Computed values

We ran r²SCAN on titanium diboride (TiB2) (space group P6/mmm, No. 191) (same cell size and shape as VB2) and found that its density of states within about 0.2 eV of the Fermi level is 0.092 states/eV per atom. We ran GGA-PBE on Ir2AgTi (space group P4/mmm, No. 123) and found that its volume is 15.2 Å³ per atom.